Task: estimate the HLE17 result for 1T-HfSe2 in No. 164.
Answer: hole conductivity effective mass (directional harmonic mean) 0.315 m₀